DFT results

| crystal | case | theory | remark | (-1/-2) charge transition level above the VBM of GaAs [eV] | (-2/-3) charge transition level above the VBM of GaAs [eV] |
|---|---|---|---|---|---|
| an As vacancy near the interface of HfO2 on GaAs(110) | 7.1 Å into the GaAs from interface 1, the upper (110) face of GaAs against HfO2, at a site bonded to 4 Ga | TASK | one site in one model; a metastable level in HSE06; the defect moves or rebonds away from this site; the same calculation in HSE06 missed its lab check | 1.12 | 0.57 |